1. InAlAsSb (space group Pmm2, No. 25), (001)-plane biaxial strain: -1%: PBE energy relative to the unstrained cell 1.614 meV/atom, mean in-plane stress, positive in tension -0.779 GPa
2. InAlP2 (space group Ima2): PET-OMat-S (machine-learned potential) volume 23 Å³ per atom
3. NbSTe (space group P6̄m2, No. 187): PBEsol computed band gap 0.0 eV
4. TiAs (space group Fm3̄m, No. 225): LDA bulk modulus 137 GPa